Calculated properties

Within HSE06, interstitial H in a-Al42.86N14.29O42.86 (at.%) (site average) (remark: this method failed its lab check in oxides; a learned potential made the glass; the carrier often lies away from the defect; often metastable) is found to have a (+1/0) thermodynamic transition level above the valence band edge of 4.44 eV and a (+1/0) thermodynamic transition level below the conduction band edge of 0.13 eV.